{"formula": "chlorine-on-oxygen substitutional defect in amorphous indium-gallium-zinc oxide (In:Ga:Zn molar ratio of 4:1:1)", "case": "O position, pre-defect bond distances (Å): 2.00 (Ga), 2.07 (Zn), 2.27 (In), 2.30 (In), E_C − E_F = 0, ref. ½Cl₂ and ½O₂", "xc": "DD-PBE0", "remark": "a learned potential made the glass; not checked against measurements; one site in one model", "formation energy (charge +1) [eV]": 1.27}
{"formula": "Ga₂O₃ in the amorphous phase", "case": "Ga atom (bonded to 4 O at 1.79 to 1.87 Å), sample 5, generated by quenching, no defect introduced", "xc": "LAK on r2SCAN geometries", "remark": "such values missed their lab check; a learned potential made the glass; the sign means little, as η is near 1", "quadrupole coupling C_Q of ⁷¹Ga [MHz]": -15.4}
{"formula": "clean anatase TiO₂(101)", "case": "O atom (in C9H21O3Ti; bonded to C and Ti) of the adsorbed product of the step Ti(OiPr)4 → Ti(OiPr)3* + OiPr*, adsorption density 0.86 nm⁻²", "xc": "HSE06 ΔSCF on r2SCAN+rVV10 geometries", "remark": "not checked against measurements; the product may have lower forms", "core-level O 1s binding-energy shift (relative to O bonded to C and Ti in gaseous Ti(OiPr)4) [eV]": 0.92}
{"formula": "bixbyite indium sesquioxide", "sg": "Ia3̄, #206", "case": "Se_O defect, spin-polarized, total moment 1 μB at charge state +3 and 0 μB at charge state +2, not the lowest-energy structure but a metastable one at charge state +2", "xc": "HSE06 + one-dimensional multiphonon theory", "remark": "it has rearranged away from the named sites; one charge is never the lowest (negative U); from an extrapolated curve; other routes probably dominate; such values missed their lab check badly, and real capture can be far faster", "direct multiphonon capture cross-section at 300 K (electron capture at charge +3) [cm²]": 7.8e-15, "direct multiphonon capture cross-section at 150 K (electron capture at charge +3) [cm²]": 1.6e-14, "direct multiphonon capture cross-section at 450 K (electron capture at charge +3) [cm²]": 4.8e-15, "direct multiphonon capture coefficient at 300 K (electron capture at charge +3) [cm³/s]": 2e-07, "activation energy of the capture cross-section near 300 K (electron capture at charge +3) [eV]": -0.03}
{"formula": "reactant complex of the gas-phase ligand exchange SiH(N(CH3)2)3 + Zn(C2H5)2 → SiH(CH2CH3)(N(CH3)2)2 + Zn(N(CH3)2)(C2H5)", "case": "spin singlet", "xc": "ωB97M-V//ωB97X-D3(BJ)", "remark": "not checked against measurements", "enthalpy at 298 K relative to the separated reactants [kJ/mol]": -43.4}
{"formula": "otherwise uncovered (110) surface of InP", "case": "reaction CH3* → CH2* + H* (decomposition of an adsorbed fragment; the group's H moves to a surface P atom that is three or more bonds from its site, and its C atom bonds to a surface In atom that is two bonds from its site) at two bonded surface atoms (In-CH3 and P-H), periodic surface cell, 1.47 nm²", "xc": "transition-state theory on ωB97M-V//r2SCAN+rVV10", "remark": "r2SCAN+rVV10 missed its lab check on barriers", "log10 of the rate constant of crossing the barrier in s⁻¹ (400 °C)": -11.1, "log10 of the rate constant of crossing the barrier in s⁻¹ (550 °C)": -6.8, "log10 of the rate constant of crossing the barrier in s⁻¹ (700 °C)": -3.8}
{"formula": "aminated m-HfO₂(001) surface with bridging NH₂ and bridging OH coverages of 3.8 and 3.8 nm⁻², respectively", "case": "surface Hf atom (bonded to 5 O and N, and to O of the adsorbate; 1.2 Å below the adsorbate-free surface's top heavy atom) beside reacted H2O (split into OH (on Hf) and H (on N)), adsorption density 0.95 nm⁻²", "xc": "HSE06 ΔSCF on r2SCAN+rVV10 geometries", "remark": "its lab check passed, but had no case like this; the surface is metastable, as it has a lower form; its calibration, in a metal, may not carry over; other products may be lower; less sure for a transition metal in a compound", "core-level Hf 4f7/2 binding energy (from the vacuum level of the adsorbate-free surface, calibrated to one measured line) [eV]": 20.74}
{"formula": "Ir(acac)3* ⟶ Ir(CH₃C(O)CC(CH₃)O)(acac)2* + H* over Ir(211) at a precoverage of 5.5 O nm⁻²", "case": "1.82 nm² cell, acac: acetylacetonate", "xc": "optB88-vdW//rev-vdW-DF2", "remark": "the same calculation in rev-vdW-DF2 missed its lab check on clean surfaces' barriers; the layer rearranges into a higher form than its reference, and a lower one may exist; the search may have missed a lower arrangement of the layer", "activation barrier from the adsorbed reactant [eV]": 1.27, "energy of the transition state less that on the clean surface, both relative to the gas [eV]": 1.53}
{"formula": "mixed SH- and H-terminated Ge(100)-(2×1), one of each on every dimer, SH all on one side of the dimer row", "case": "reaction S-H* + TiCl4 → S-TiCl3* + HCl (first ligand exchange), periodic surface cell, 1.28 nm²", "xc": "transition-state theory on r2SCAN+rVV10", "remark": "this method missed its lab check on barriers", "log10 of the rate constant of crossing the barrier in s⁻¹ (from the adsorbed state, 300 °C)": 6.9, "log10 of the rate constant of crossing the barrier in s⁻¹ (from the adsorbed state, 400 °C)": 7.7}
{"formula": "hexagonal dipalladium silicide (Pd₂Si)", "sg": "P6̄2m, #189", "case": "Pt_Si defect, lowest of the nonequivalent sites, elemental-reference or zero-vacancy-energy bounds for the rich limits, equilibrium with other compounds disregarded", "xc": "r²SCAN", "remark": "not checked against measurements", "solution energy (Pd-rich, Pt from bulk Pt) [eV]": -0.32, "solution energy (Si-rich, Pt from bulk Pt) [eV]": 1.75}
{"formula": "RhAl", "sg": "Pm-3m", "case": "randomly placed Mg atoms on Al sites, 25.0 per 100 lattice sites, or 50% of the Al sites", "xc": "GGA-PBEsol", "root-mean-square displacement of the atoms from their lattice sites [Å]": 0.06, "largest principal strain against the perfect crystal at equal volume (in any cell, uncertain by up to 2 points) [%]": 0.2}
{"formula": "amorphous InGaZnO_x (In/Ga/Zn molar ratio 4/2/3)", "case": "O atom (of those within 4 Å) whose 1s level changes most at an O vacancy (charge 0)", "xc": "LAK on r2SCAN geometries", "remark": "such values missed their lab check; a learned potential made the glass; some sites may ionize in a larger cell; some sites include a lasting rearrangement of the glass", "size of the quadrupole coupling C_Q of ¹⁷O (mean over the 4 sites where it's bonded to 1 In, 1 Ga and 1 Zn) [MHz]": 3.92}
{"formula": "amorphous Ga-Zn-O with Ga:Zn = 2:1", "case": "O atom (bonded to 1 Ga and 2 Zn; 3.52 Å from the defect) at an O vacancy with one H 2.2 Å away (charge -1; as H on metal; the missing O was bonded to 2 Ga and 1 Zn; the metals nearest to the vacant site are Ga at 1.2 Å, Zn at 1.9 Å, Ga at 2.4 Å, Ga at 2.7 Å and Zn at 3.1 Å)", "xc": "r²SCAN", "remark": "not checked against measurements; a learned potential made the glass; metals trap two of the electrons; without the cell's charged background, about 0.2 eV higher per unit of positive charge; with the core hole its sign may differ", "initial-state O 1s binding-energy shift (relative to its element's mean in the defect-free film) [eV]": -0.01, "initial-state O 1s binding-energy shift (relative to the same atom without the defect) [eV]": -0.04}
{"formula": "the aqueous reaction H3PO4 + Hf(OH)3(OHfF3) → P(O)(OH)2(OHfF3) + Hf(OH)4", "case": "undissociated molecules at 1 mol/L in pure water, no explicit solvent", "xc": "r2SCAN-D4/SMD//B3LYP-D4", "remark": "checked against only a few measurements", "Gibbs energy of reaction at 25 °C [kJ/mol]": 4.7}
{"formula": "4H-carborundum", "case": "(Be_Si + Sc_Si) complex, 4H polytype, charge -2, spin 1/2, on the hexagonal site of Si and the quasi-cubic site of Si, about Cs symmetry, nucleus: Be with 4 C at 1.87 to 1.92 Å, part of the defect, 1.88 Å from the atom with the most spin", "xc": "PBEsol on HSE06 geometries", "isotropic ⁹Be hyperfine coupling a [MHz]": 2.10, "axial ⁹Be hyperfine coupling b (A∥ = a + 2b) [MHz]": -0.61, "quadrupole coupling eQVzz/h of ⁹Be [MHz]": 0.27, "net spin on the atom (in its Voronoi cell) [electrons]": 0.014}
{"formula": "Zr(C₂H₄)I₃ on the Al-terminated (110) surface of D0₂₃ ZrAl₃", "xc": "rev-vdW-DF2", "remark": "this method missed its lab check", "formation energy (against Zr(s), CH4(g), HI(g) and H2(g)) [eV]": -4.83}